Simulation summary

low-density amorphous structure of InGaZnO4 at 5.53 grams per cubic centimetre, O atom (bonded to 3 In and 1 Ga; 3.64 Å from the defect) at interstitial H (charge +1; as a hydroxyl; nearest metals Ga at 2.3 Å, In at 2.8 Å, In at 2.9 Å, In at 3.2 Å and In at 3.3 Å) by LAK on r2SCAN geometries (remark: such values missed their lab check; a learned potential made the glass) -> quadrupole coupling C_Q of ¹⁷O -2.11 MHz